Calculated properties

compound & symmetry & functional & result \\
\hline
FeTiI4 & P-3m1 & r2SCAN+U+rVV10 & density ρ 5.08 g cm⁻³; ΔE vs. competing phases 9 meV per atom \\
NaAg$_{3}$O$_{2}$ & Ibam & r²SCAN & density ρ 6.61 g cm⁻³; ΔE vs. competing phases -34 meV per atom; E$_{coh}$ 3.13 eV atom⁻¹ \\